Calculated properties

Task: estimate the BEEF-vdW result for a neutral Au-on-Pd antisite (next to 2 Au and 10 Pd) in Pd8Au (I4/mmm) (27-atom cell).
Answer: electronic density of states near the Fermi level (within about 0.4 eV) 1.632 states/eV per atom

Task: estimate the GGA-PBEsol result for Zr_Y (site 2 of 2) in monoclinic Y-Zn-Ga compound Y3Zn2Ga4 (#12) (substituted fraction x = 1/9).
Answer: electronic density of states near the Fermi level (within about 0.4 eV) 0.485 states/eV per atom

Q: What does HSE give for Sn_Co in cubic Mn-Co-Al compound Mn2CoAl (#216) (substituted fraction x = 1/8)?
A: The calculated occupied-unoccupied gap is 0.000 eV.

Q: What does GGA-PBEsol give for a (110)-oriented surface of tetragonal Hf-Rh-Cu compound Hf3RhCu2 (#123) (film thickness 9.2 Å)?
A: The workfunction is 4.00 eV.

Task: estimate the HSE result for a (110)-oriented surface of cubic La-Y-Cu compound LaYCu2 (#225) (film thickness 7.5 Å) (remark: doubtful: it includes the strain energy of another functional's geometry).
Answer: surface energy 0.97 J/m^2

Q: What does HISS give for a thin (110)-oriented layer of Pt-Cu-Al compound PtCuAl (approximately 8 Å thick, with Co on the outermost Cu sites) (remark: doubtful)?
A: The workfunction is 4.38 eV.

Q: What does r2SCAN+rVV10 give for Mo_Cr (6-fold site) in triclinic chromium silver oxide (Cr3AgO8) (#2) (substituted fraction x = 1/9)?
A: The substitution energy is 0.98 eV.

Task: estimate the PET-MAD-S 1.6 (machine-learned potential) result for F_C (next to 2 Hf and 4 Ta) in tetragonal hafnium tantalum carbide (HfTa4C5) (#87) (substituted fraction x = 1/15).
Answer: substitution energy -1.89 eV

Task: estimate the N12 result for tetragonal Sr-Ag-Zn compound Sr5AgZn4 (#123) (remark: doubtful: it includes the strain energy of another functional's geometry).
Answer: formation energy -0.06 eV per atom

Task: estimate the r2SCAN+rVV10 result for Cd_Si in FeSi-type CoSi (substituted fraction x = 1/16).
Answer: substitution energy 3.02 eV

Q: What does PET-OMat-S (machine-learned potential) give for tetragonal La-Ag-Zn compound La5AgZn4 (#123)?
A: The formation energy is -0.32 eV per atom.

Q: What does HSE give for a (010)-oriented surface of orthorhombic Sr2GeO4 (#70) (film thickness 7.8 Å)?
A: The mean nearest-neighbour (NN) spacing is 1.942 Å, the film thickness (nucleus to nucleus) is 7.170 Å and the shortest interatomic distance d_min is 1.747 Å.

Task: estimate the HSE06+D3(BJ) result for Se_S (4-fold site) in orthorhombic BiSbOS2 (#67) (substituted fraction x = 1/12).
Answer: calculated width of the largest electronic gap close to EF 0.318 eV and calculated occupied-unoccupied gap 0.318 eV

Q: What does r2SCAN+rVV10 give for neutral V_B in triclinic Na2B2Se7 (#2) (vs. pure elements, 44 atoms/cell) (remark: doubtful: it includes the strain energy of another functional's geometry)?
A: The E_f is 2.24 eV.

Task: estimate the HSEsol result for a thin (110)-oriented layer of V-Mo-Mn compound V2MoMn (approximately 8 Å thick, with Co on the outermost Mn sites).
Answer: calculated energy band gap 0.00 eV

Q: What does r2SCAN+rVV10+SOC give for a sheet of NbPo2H (R3m) (3 layers) (remark: doubtful)?
A: The electron affinity is 3.61 eV.

Task: estimate the HSE result for Ag_Ir in rhombohedral Ba-Ir-Pt compound Ba6IrPt2 (#148) (substituted fraction x = 1/4).
Answer: substitution energy -0.21 eV

Task: estimate the HSE result for a neutral Sn vacancy (site 1 of 2) in AuSn2Sb (R3m) (28-atom cell, from the pure elements) (remark: doubtful: it includes the strain energy of another functional's geometry).
Answer: E_f 0.07 eV

Q: What does GGA-PBEsol give for neutral V_As (site 4 of 4) in orthorhombic In5Ga3P3As5 (#25) (vs. pure elements, 32 atoms/cell) (remark: doubtful)?
A: The E_f is 2.44 eV.

Task: estimate the GGA-PBEsol result for a (11-20)-oriented surface of rhombohedral Mg-La-Pt-Al compound MgLaPt4Al2 (#166) (film thickness 4.3 Å).
Answer: calculated energy band gap 0.00 eV

Task: estimate the r²SCAN result for a (010)-oriented surface of orthorhombic CoAsS (#31) (film thickness 9.1 Å).
Answer: electronic density of states near the Fermi level (within about 0.2 eV) 0.273 states/eV per atom

Task: estimate the GGA-PBEsol result for a neutral Co vacancy (site 2 of 5) in Fe5Co5PtNi (Imm2) (24-atom cell).
Answer: electronic density of states near the Fermi level (within about 0.4 eV) 0.834 states/eV per atom, spin polarization near the Fermi level -54.70 %, total magnetic moment per cell 44.95 μ_B and maximum spin magnetic moment on a single atom 2.952 μ_B

Q: What does GGA-PBEsol give for Ni_Au in tetragonal Pd-Au-Ag compound Pd9Au2Ag (#123) (substituted fraction x = 1/4) (remark: doubtful)?
A: The total magnetic moment per cell is 1.857 μ_B.

Task: estimate the HSE result for Ta_Nb in L10 NbIr (substituted fraction x = 1/16).
Answer: substitution energy -0.28 eV

Task: estimate the GGA-PBEsol result for neutral V_Se (site 2 of 4) in monoclinic Ge7S2Se4Te (#8) (42-atom host supercell).
Answer: mean outward NN displacement Δr around the defect -0.146 Å and maximum host-atom displacement Δr_max 0.468 Å

Q: What does r2SCAN+rVV10 give for neutral V_I (site 2 of 2) in triclinic CuGaCl2I2 (#1) (36-atom host supercell)?
A: The calculated width of the largest electronic gap close to EF is 1.013 eV and the calculated occupied-unoccupied gap is 1.013 eV.

Q: What does PBEsol+SOC give for a (100)-oriented surface of monoclinic barium uranium telluride (BaUTe4) (#12) (film thickness 6.1 Å)?
A: The electronic density of states near the Fermi level (within about 0.2 eV) is 1.075 states/eV per atom, the maximum spin magnetic moment on a single atom is 1.956 μ_B and the max. abs. orbital moment on a single atom is 3.013 μ_B.

Q: What does GGA-PBEsol give for Ag8Al (I4/mmm)?
A: The bulk modulus B is 120 GPa.

Q: What does v2-sregTM give for a (100)-oriented surface of tetragonal barium palladium gallium antimonide (BaPd2GaSb) (#129) (film thickness 9.3 Å)?
A: The workfunction is 3.60 eV.

Q: What does GGA-PBEsol give for cubic copper bismuth sulfide (Cu3BiS4) (#215)?
A: The calculated energy band gap is 0.00 eV.

Q: What does PET-OMat-S (machine-learned potential) give for orthorhombic Mg-La-Pt-Ag compound Mg4La2PtAg (#38)?
A: The formation energy is -0.47 eV per atom.

Q: What does r2SCAN+SOC give for Ti_Hf (11-fold site) in hexagonal hafnium germanide (Hf2Ge) (#189) (substituted fraction x = 1/18) (remark: doubtful: it includes the strain energy of another functional's geometry)?
A: The substitution energy is 0.40 eV.